{"formula": "Ti2HgCl4", "sg": "P-1", "case": "Se at the Cl position (site 2 of 2), 1/16 substitution", "xc": "rVV10", "remark": "doubtful", "net spin moment of the cell [μB]": 0.944, "largest spin moment on one atom [μB]": 0.381}
{"formula": "thortveitite (scandium disilicate)", "case": "In at the Si position, 1/8 substitution", "xc": "LDA", "net spin moment of the cell [μB]": 1, "largest spin moment on one atom [μB]": 0.147}
{"formula": "Pd9NiSn2", "sg": "P4/mmm", "case": "Al at the Sn position, 1/4 substitution", "xc": "HSE06", "remark": "doubtful: the cells may be in different spin or electronic states, so their differences needn't come from the stated change", "net spin moment of the cell [μB]": 4.302}
{"formula": "Rh2Cu", "sg": "P-3m1", "case": "Co at the Cu position, 1/9 substitution", "xc": "PBEsol", "remark": "doubtful", "net spin moment of the cell [μB]": 2.508}
{"formula": "YTlSSe", "sg": "P63mc", "case": "P at the Se position, 1/8 substitution", "xc": "MS1", "remark": "doubtful: the moment doesn't fit the electron count, so bands are partly filled on this k-mesh", "net spin moment of the cell [μB]": 0.889, "largest spin moment on one atom [μB]": 0.180}
{"formula": "CaMoSiO5", "sg": "C2/c", "case": "neutral O vacancy (site 2 of 3), 32-atom cell", "xc": "r2SCAN", "net spin moment of the cell [μB]": 8, "largest spin moment on one atom [μB]": 1.001}
{"formula": "Cu2CrSe4", "case": "Al substituting for Cu in a sheet, 1 in 8", "xc": "r2SCAN", "net spin moment of the cell [μB]": 2, "largest spin moment on one atom [μB]": 1.530}
{"formula": "manganese hexafluorotitanate (MnTiF6)", "sg": "R-3", "case": "neutral F vacancy, 32 atoms/cell", "xc": "r2SCAN+rVV10", "net spin moment of the cell [μB]": 21, "largest spin moment on one atom [μB]": 4.387}
{"formula": "open-framework silicon (Si24)", "case": "W substitutional (site 2 of 3), 1/36 substitution", "xc": "LDA", "net spin moment of the cell [μB]": 1.998, "largest spin moment on one atom [μB]": 1.125}
{"formula": "LiNbO3-type zinc metatitanate", "case": "Ta at the Ti position, 1/14 substitution", "xc": "optB88-vdW", "net spin moment of the cell [μB]": 0.999, "largest spin moment on one atom [μB]": 0.131}
{"formula": "InAsS3", "case": "Ti at the As position in a sheet, 1/4 substitution", "xc": "PBEsol", "remark": "doubtful: the moment doesn't fit the electron count, so bands are partly filled on this k-mesh", "net spin moment of the cell [μB]": 0.777, "largest spin moment on one atom [μB]": 0.427}
{"formula": "BaHfV2O8", "sg": "P-3m1", "case": "N at the O position (3-fold site), 4.17% N-doped", "xc": "PBEsol", "net spin moment of the cell [μB]": 1, "largest spin moment on one atom [μB]": 0.530}
{"formula": "Mg3Sc4Rh", "sg": "P4/mmm", "case": "neutral Sc vacancy (13-fold site), 32 atoms/cell", "xc": "PBEsol", "remark": "doubtful", "net spin moment of the cell [μB]": 0.612}
{"formula": "HfPtS4", "sg": "P-3m1", "case": "neutral S vacancy (next to 3 Hf), 24 atoms/cell", "xc": "r2SCAN", "remark": "doubtful: the moment doesn't fit the electron count, so bands are partly filled on this k-mesh", "net spin moment of the cell [μB]": 1.778, "largest spin moment on one atom [μB]": 0.255}
{"formula": "Pt5Au", "sg": "P4/mmm", "case": "Ni at the Pt position (site 3 of 3), 20% Ni-doped", "xc": "HSE06", "remark": "doubtful", "net spin moment of the cell [μB]": 2.115}
{"formula": "Li2AgMnCl6", "sg": "P1", "case": "neutral Li vacancy (site 2 of 2), 30 atoms/cell", "xc": "PBEsol", "net spin moment of the cell [μB]": 11, "largest spin moment on one atom [μB]": 3.554}
{"formula": "zinc metasilicate (ZnSiO3)", "sg": "Ibam", "case": "Ga at the Si position, 1/12 substitution", "xc": "optB86b-vdW", "net spin moment of the cell [μB]": 0.926, "largest spin moment on one atom [μB]": 0.191}
{"formula": "In2S3", "case": "Br substituting for S (site 3 of 3) in a sheet, 1 in 12", "xc": "HSE12", "remark": "doubtful", "net spin moment of the cell [μB]": 0.000, "largest spin moment on one atom [μB]": 0.000}
{"formula": "monoclinic cesium tetraiodocadmate", "sg": "P21/m", "case": "neutral I vacancy (4-fold site), 28 atoms/cell", "xc": "r2SCAN", "net spin moment of the cell [μB]": 1, "largest spin moment on one atom [μB]": 0.312}
{"formula": "KCr3O8", "sg": "P-1", "case": "neutral Cr vacancy (4-fold site), 36 atoms/cell", "xc": "EV93", "net spin moment of the cell [μB]": 4.996, "largest spin moment on one atom [μB]": 2.664}
{"formula": "MgInAlTe4", "sg": "I-4", "case": "Ti at the In position, 1/5 substitution", "xc": "TASK", "net spin moment of the cell [μB]": 1, "largest spin moment on one atom [μB]": 1.094}
{"formula": "GeHfO3", "sg": "R3m", "case": "Ta at the Hf position, 1/9 substitution", "xc": "GAM", "net spin moment of the cell [μB]": 0.999, "largest spin moment on one atom [μB]": 0.588}
{"formula": "NpAl4", "sg": "C2/c", "case": "Ni at the Al position (12-fold site), 1/24 substitution", "xc": "BEEF-vdW", "remark": "not the ground state; doubtful", "net spin moment of the cell [μB]": 24.15}
{"formula": "Ga2SSe2", "sg": "Imm2", "case": "neutral Ga vacancy, 45 atoms/cell", "xc": "r2SCAN+D3(BJ)-ATM", "net spin moment of the cell [μB]": 1, "largest spin moment on one atom [μB]": 0.368}
{"formula": "hexagonal LaH3O3", "case": "neutral H vacancy, 28 atoms/cell", "xc": "r2SCAN", "net spin moment of the cell [μB]": 1, "largest spin moment on one atom [μB]": 0.871}
{"formula": "InAl4N5", "sg": "Imm2", "case": "neutral N vacancy (next to 3 Al and 1 In), 50 atoms/cell", "xc": "r2SCAN+D4", "net spin moment of the cell [μB]": 1, "largest spin moment on one atom [μB]": 0.069}
{"formula": "Rb2AgTaS4", "sg": "P-1", "case": "P substituting for S, 1 in 16", "xc": "r2SCAN+D3(BJ)", "net spin moment of the cell [μB]": 1, "largest spin moment on one atom [μB]": 0.396}
{"formula": "Ca4Ir", "sg": "Pm-3m", "case": "Fe at the Ir position, 1/8 substitution", "xc": "PBEsol", "remark": "doubtful", "net spin moment of the cell [μB]": 2.743}
{"formula": "cuprite (cuprous oxide)", "case": "Ge at the Cu position, 6.25% Ge-doped", "xc": "optB86b-vdW", "remark": "doubtful", "net spin moment of the cell [μB]": 0.333, "largest spin moment on one atom [μB]": 0.061}
{"formula": "CsHgTlCl6", "sg": "P312", "case": "Pb at the Tl position, 1/6 substitution", "xc": "r2SCAN+rVV10", "net spin moment of the cell [μB]": 1, "largest spin moment on one atom [μB]": 0.215}
{"formula": "InGaO3 II", "case": "vanadium at the Ga position, 1/6 substitution", "xc": "r2SCAN+D3(BJ)-ATM", "net spin moment of the cell [μB]": 1.972, "largest spin moment on one atom [μB]": 1.556}
{"formula": "K2MnCl4Br2", "sg": "I4/mmm", "case": "In at the Mn position, 1/4 substitution", "xc": "r2SCAN", "remark": "doubtful: the moment doesn't fit the electron count, so bands are partly filled on this k-mesh", "net spin moment of the cell [μB]": 9.328, "largest spin moment on one atom [μB]": 3.061}